With r²SCAN, we obtain for a (001) film of Ni3P (about 10 Å thick) a WF of 4.11 eV. With GGA-PBEsol, we obtain for Cu substituting for Hf (6-fold site) in Hf3Si2 (space group P4/mbm) (1 in 18) a density of states N(E) averaged over approximately E_F ± 0.4 eV of 0.606 states/eV per atom. With HSE, we obtain for the (11-20) surface of Ca4N2ClI (space group R-3m) (5.5 Å film) a calculated direct band gap of 1.319 eV. With LDA+SOC, we obtain for FeHf4 (100) (space group I4/m, No. 87) (slab thickness = 7.7 Å) a WF of 3.72 eV. With EV93, we obtain for RhCo (space group I41/amd) a magnetization M of 1.31 μB per atom. Calculations on a neutral germanium-site vacancy (site 6 of 6) in Ge3Sn4 (space group P1, No. 1) (28-atom cell, Sn-rich growth conditions) with SCAN (remark: doubtful: it includes the strain energy of another functional's geometry) yield a formation enthalpy of 1.85 eV. Calculations on Hf3O8Sn (space group P-43m, No. 215) with G0W0+BSE yield a BSE refractive index at 589 nm of 2.251. Calculations on Au2FePd5 (space group I4/mmm, No. 139) with r²SCAN yield a density of states N(E) averaged over approximately E_F ± 0.4 eV of 0.898 states/eV per atom and a maximum local spin moment of 3.656 μB. With WC, we obtain for the (100) surface of GaAl2P2Sb (space group I-4m2) (4.0 Å film) (remark: doubtful: it includes the strain energy of another functional's geometry) a surface formation energy of 0.63 J m-2. Calculations on a neutral copper-on-tantalum antisite in Cu2KSe4Ta (space group Pm, No. 6) (32-site supercell) with r²SCAN yield an average outward displacement of the defect's nearest neighbors of -0.064 Å and a maximum host-atom displacement of 0.396 Å. Calculations on MgHf2C (space group R3m) with PET-MAD-S 1.6 (machine-learned potential) (remark: without LO-TO splitting) yield an ω_max(Γ) of 573 cm-1. With r²SCAN, we obtain for Ni3Zn2B (space group C2/m) a density of states N(E) averaged over approximately E_F ± 0.4 eV of 0.394 states/eV per atom. With GGA-PBEsol, we obtain for BeHg2SeTe3Zn (space group Pm, No. 6) (remark: doubtful: the gap is so narrow that the bands may be inverted) a harmonic average of the effective mass of holes over crystal directions of 0.092 m0. Calculations on AlIn5Sb6 (space group P31m, No. 157) with PBEsol0 yield a volume of 32.7 Å3/atom. Calculations on Al2GaInMg2O8 (space group Cm, No. 8) with DFT-LDA (remark: doubtful: it includes the strain energy of another functional's geometry) yield a Mg2GaAl3O8–Mg2GaIn3O8 mixing energy (R3m endmembers as reference) of 37.59 meV atom⁻¹. With r²SCAN, we obtain for a neutral palladium-site vacancy in GePd3Sr2 (space group R-3m, No. 166) (24-site supercell) an average outward displacement of the defect's nearest neighbors of 0.002 Å and a maximum host-atom displacement of 0.128 Å.